Calculated properties

- HfZrPd2Cu2Ga2 in P-4m2: DFT (r2SCAN) asymmetry parameter η of the Pd EFG tensor 0.99, magnitude of the Pd quadrupole coupling constant 8.46 MHz, highest pure quadrupole resonance frequency of palladium 2.24 MHz, electric field gradient Vzz at Cu -0.47 ×10²¹ V/m², asymmetry parameter η of the Cu EFG tensor 0.57, magnitude of the Cu quadrupole coupling constant 2.49 MHz
- LuMn6Sn6 intermetallic in P6/mmm: DFT (r2SCAN) formation energy from the elements -0.16 eV/atom